First-principles data

With HSE06, we obtain for a neutral Se vacancy in AgKSe in #129 (Se-rich) a formation enthalpy of 2.87 eV. With r2SCAN, we obtain for the PdPt2Si(011) surface in #62 an electron work function of 5.00 eV. Calculations on the Bi17NbO36Y6(210) surface in #1 with r2SCAN (remark: perhaps lowered by a distortion) yield a surface energy γ of 0.46 J/m^2. With r²SCAN (on a learned potential's structures, which DFT didn't relax again where its forces were small, with any size correction from that potential's own relaxations), we obtain for Ba4O12Ti3Zr in #107 a hydrogen interstitial migration energy for three-dimensional diffusion of 0.547 eV. Calculations on AlCoRuTi in #216 with r2SCAN yield a G of 136 GPa and an elastic modulus of 336 GPa. With r2SCAN, we obtain for C3SiZr4 in #194 a V/N of 14.7 Å^3/atom. With r²SCANh, we obtain for a neutral Ga vacancy in Y6GaSe5 in C2/m a total magnetic moment difference (cell with one vacancy minus perfect cell) of 0.00 μB. Calculations on AlCuSTe in #24 with r²SCAN+rVV10 yield an electron effective mass m* of 0.27 mₑ. With r2SCAN, we obtain for a neutral Mg vacancy in MgS2Zn in #115 (Mg-rich) a formation enthalpy of 6.06 eV. Calculations on the (001) surface of Pt5GeP in P4/mmm with r2SCAN yield a surface energy γ of 0.75 J/m^2. Calculations on Co3CuN in #221 with r2SCAN yield a G of 100 GPa and an elastic modulus of 261 GPa. Calculations on the CdF6U(311) surface in #225 with r²SCAN+rVV10 (remark: may be polar) yield a surface energy γ of 0.53 J/m^2.